Simulation summary

Compound	Case	Method	Result
first transition state in the aqueous cleavage of the Si-N bond of Si(SiH3)2(NH2)-NHSiH3 (a cluster model of silicon-rich nitride) by HF2⁻	3 further explicit waters, etchant at 1 mol/L, associative path; at this point: Si-F forms	ωB97M-V/SMD//B3LYP-D4	WBI of the Si–N bond to the leaving group 0.88; partial charge on the central Si from IAO population analysis 0.95 e; IAO charge q(N) of the leaving atom -1.14 e; Wiberg bond order of the Si–F bond being formed 0.14
the fifth transition state in the aqueous cleavage of the Si-N bond of Si(NH2)F2-N(SiH3)2 (a cluster model of silicon nitride) by water (helped by NH3)	3 further explicit waters, etchant at 1 mol/L, associative path; at this point: H transfer	ωB97M-V/SMD//B3LYP-D4	WBI of the Si–N bond to the leaving group 0.59; partial charge on the central Si from IAO population analysis 1.84 e; IAO charge q(N) of the leaving atom -1.32 e
IM2 along the aqueous-phase pathway for Si–N bond breaking by the OH⁻ anion in the Si(OH)₃-NHSiH₃ cluster model of silicon nitride	1 further explicit water, etchant at 1 mol/L, associative path; at this point: adduct	ωB97M-V/SMD//B3LYP-D4	WBI of the Si–N bond to the leaving group 0.33; partial charge on the central Si from IAO population analysis 1.85 e; IAO charge q(N) of the leaving atom -0.94 e
the intermediate in the aqueous cleavage of the Si-N bond of Si(OPO(OH)2)(OH)2-NHSiH3 (a cluster model of nitride in phosphoric acid) by HF with HCl	3 further explicit waters, etchant at 1 mol/L, its parts already together, associative path; at this point: adduct	ωB97M-V/SMD//B3LYP-D4	WBI of the Si–N bond to the leaving group 0.43; partial charge on the central Si from IAO population analysis 1.91 e; IAO charge q(N) of the leaving atom -0.94 e; new-bond Si–F Wiberg index 0.54
the fifth transition state in the aqueous cleavage of the Si-N bond of Si(NH2)2(OH)-NH2 (a cluster model of silicon nitride) by HF with H3PO4	3 further explicit waters, etchant at 1 mol/L, its parts already together, associative path; at this point: 2 H transfers	ωB97M-V/SMD//B3LYP-D4	WBI of the Si–N bond to the leaving group 0.47; partial charge on the central Si from IAO population analysis 1.82 e; IAO charge q(N) of the leaving atom -0.77 e
fourth intermediate in the aqueous cleavage of the Si-N bond of Si(NHSiH3)(NH2)2-NHSiH3 (a cluster model of silicon nitride) by H2F3⁻	3 further explicit waters, etchant at 1 mol/L, associative path; at this point: adduct	ωB97M-V/SMD//B3LYP-D4	WBI of the Si–N bond to the leaving group 0.50; partial charge on the central Si from IAO population analysis 1.80 e; IAO charge q(N) of the leaving atom -0.98 e
first transition state in the aqueous cleavage of the Si-N bond of Si(OSiH3)2(NH2)-NHSiH3 (a cluster model of silicon oxynitride) by H3PO4 with H3O⁺	3 further explicit waters, etchant at 1 mol/L, its parts already together, associative path; at this point: Si-O forms	ωB97M-V/SMD//B3LYP-D4	WBI of the Si–N bond to the leaving group 0.81; partial charge on the central Si from IAO population analysis 1.83 e; IAO charge q(N) of the leaving atom -1.16 e; Wiberg bond order of the Si–O bond being formed 0.21
the second transition state in the aqueous cleavage of the Si-N bond of Si(NH2)3-NH2 (a cluster model of silicon nitride) by HF2⁻	2 further explicit waters, etchant at 1 mol/L, associative path; at this point: Si-N breaks	ωB97M-V/SMD//B3LYP-D4	WBI of the Si–N bond to the leaving group 0.14; partial charge on the central Si from IAO population analysis 1.82 e; IAO charge q(N) of the leaving atom -0.84 e
second transition state of the Si-N bond-breaking wet-etch reaction between aqueous HF and SiF₃-N(SiH₃)₂ (SiN_x cluster model)	1 further explicit water, etchant at 1 mol/L, associative path; at this point: H transfer	ωB97M-V/SMD//B3LYP-D4	WBI of the Si–N bond to the leaving group 0.70; partial charge on the central Si from IAO population analysis 2.00 e; IAO charge q(N) of the leaving atom -1.34 e
third intermediate in the aqueous cleavage of the Si-N bond of Si(SiH3)2(NH2)-NHSiH3 (a cluster model of silicon-rich nitride) by HF2⁻	3 further explicit waters, etchant at 1 mol/L, associative path; at this point: adduct	ωB97M-V/SMD//B3LYP-D4	WBI of the Si–N bond to the leaving group 0.43; partial charge on the central Si from IAO population analysis 1.21 e; IAO charge q(N) of the leaving atom -0.95 e
TS-4 in the aqueous HF₂⁻ etching of silicon nitride, modelled as Si-N bond cleavage in the SiF₃-NHSiH₃ cluster	6 further explicit waters, etchant at 1 mol/L, associative path; at this point: Si-F forms	ωB97M-V/SMD//B3LYP-D4	WBI of the Si–N bond to the leaving group 0.50; partial charge on the central Si from IAO population analysis 1.96 e; IAO charge q(N) of the leaving atom -0.94 e; Wiberg bond order of the Si–F bond being formed 0.11
third transition state in the aqueous cleavage of the Si-N bond of SiF3-N(SiH3)2 (a cluster model of silicon nitride) by water (helped by acetic acid)	3 further explicit waters, etchant at 1 mol/L, associative path; at this point: H transfer	ωB97M-V/SMD//B3LYP-D4	WBI of the Si–N bond to the leaving group 0.58; partial charge on the central Si from IAO population analysis 1.97 e; IAO charge q(N) of the leaving atom -1.22 e
fourth transition state in the aqueous cleavage of the Si-N bond of Si(NH2)F2-N(SiH3)2 (a cluster model of silicon nitride) by OH⁻ with N(CH3)4⁺	3 further explicit waters, etchant at 1 mol/L, its parts already together, associative path; at this point: Si-N breaks	ωB97M-V/SMD//B3LYP-D4	WBI of the Si–N bond to the leaving group 0.16; partial charge on the central Si from IAO population analysis 1.89 e; IAO charge q(N) of the leaving atom -1.17 e
INT2 for Si–N cleavage by HF in the SiCN cluster model SiF₃-NHCH₃ in aqueous solution	3 further explicit waters, etchant at 1 mol/L, associative path; at this point: adduct	ωB97M-V/SMD//B3LYP-D4	WBI of the Si–N bond to the leaving group 0.48; partial charge on the central Si from IAO population analysis 2.06 e; IAO charge q(N) of the leaving atom -0.64 e
the first transition state in the aqueous cleavage of the Si-N bond of Si(SiH3)2(NH2)-NHSiH3 (a cluster model of silicon-rich nitride) by HF	3 further explicit waters, etchant at 1 mol/L, associative path; at this point: Si-F forms	ωB97M-V/SMD//B3LYP-D4	WBI of the Si–N bond to the leaving group 0.87; partial charge on the central Si from IAO population analysis 0.96 e; IAO charge q(N) of the leaving atom -1.14 e; Wiberg bond order of the Si–F bond being formed 0.16
the second intermediate in the aqueous cleavage of the Si-N bond of Si(NHSiH3)2(NH2)-NH2 (a cluster model of silicon nitride) by OH⁻ with N(CH3)4⁺	3 further explicit waters, etchant at 1 mol/L, its parts already together, associative path; at this point: adduct	ωB97M-V/SMD//B3LYP-D4	WBI of the Si–N bond to the leaving group 0.41; partial charge on the central Si from IAO population analysis 1.71 e; IAO charge q(N) of the leaving atom -0.77 e; new-bond Si–O Wiberg index 0.55
third intermediate in the aqueous cleavage of the Si-N bond of SiF3-N(SiH3)2 (a cluster model of silicon nitride) by acid hydrolysis with H3O⁺	2 further explicit waters, etchant at 1 mol/L, associative path; at this point: adduct	ωB97M-V/SMD//B3LYP-D4	WBI of the Si–N bond to the leaving group 0.45; partial charge on the central Si from IAO population analysis 2.01 e; IAO charge q(N) of the leaving atom -1.10 e; new-bond Si–O Wiberg index 0.69
second transition state for breaking the Si-N bond between Si(NHSiH₃)(NH₂)₂ and NHSiH₃ by H₃PO₄ plus H₃O⁺ in water, in a cluster model of silicon nitride	3 further explicit waters, etchant at 1 mol/L, its parts already together, associative path; at this point: H transfer	ωB97M-V/SMD//B3LYP-D4	WBI of the Si–N bond to the leaving group 0.65; partial charge on the central Si from IAO population analysis 1.74 e; IAO charge q(N) of the leaving atom -1.05 e
fourth transition state in the aqueous cleavage of the Si-N bond of Si(NH2)2(OH)-N(SiH3)2 (a cluster model of silicon nitride) by HF2⁻ with NH4⁺	3 further explicit waters, etchant at 1 mol/L, its parts already together, associative path; at this point: H transfer	ωB97M-V/SMD//B3LYP-D4	WBI of the Si–N bond to the leaving group 0.59; partial charge on the central Si from IAO population analysis 1.81 e; IAO charge q(N) of the leaving atom -1.31 e
fourth intermediate in the aqueous cleavage of the Si-N bond of Si(SiH3)2(NH2)-NHSiH3 (a cluster model of silicon-rich nitride) by water (helped by H3PO4)	3 further explicit waters, etchant at 1 mol/L, associative path; at this point: adduct	ωB97M-V/SMD//B3LYP-D4	WBI of the Si–N bond to the leaving group 0.44; partial charge on the central Si from IAO population analysis 1.06 e; IAO charge q(N) of the leaving atom -0.93 e
the first transition state in the aqueous cleavage of the Si-N bond of Si(NH2)F2-NHSiH3 (a cluster model of silicon nitride) by two HF	3 further explicit waters, etchant at 1 mol/L, its parts already together, associative path; at this point: Si-F forms	ωB97M-V/SMD//B3LYP-D4	WBI of the Si–N bond to the leaving group 0.89; partial charge on the central Si from IAO population analysis 2.02 e; IAO charge q(N) of the leaving atom -1.21 e
TS-4 in the aqueous HF₂⁻ etching of silicon nitride, modelled as Si-N bond cleavage in the Si(NH₂)₂F-NHSiH₃ cluster	6 further explicit waters, etchant at 1 mol/L, associative path; at this point: 2 H transfers	ωB97M-V/SMD//B3LYP-D4	WBI of the Si–N bond to the leaving group 0.46; partial charge on the central Si from IAO population analysis 1.84 e; IAO charge q(N) of the leaving atom -0.94 e
first intermediate for Si-N bond breaking with aqueous HF₂⁻ as the etching species (SiCN represented by the SiF₃-N(CH₃)SiH₃ cluster)	3 further explicit waters, etchant at 1 mol/L, associative path; at this point: adduct	ωB97M-V/SMD//B3LYP-D4	WBI of the Si–N bond to the leaving group 0.73; partial charge on the central Si from IAO population analysis 1.99 e; IAO charge q(N) of the leaving atom -1.03 e
the second intermediate in the aqueous cleavage of the Si-N bond of SiCl(OH)2-NHSiH3 (a cluster model of nitride with leftover Cl) by HF with H3PO4	3 further explicit waters, etchant at 1 mol/L, its parts already together, associative path; at this point: adduct	ωB97M-V/SMD//B3LYP-D4	WBI of the Si–N bond to the leaving group 0.55; partial charge on the central Si from IAO population analysis 1.77 e; IAO charge q(N) of the leaving atom -0.96 e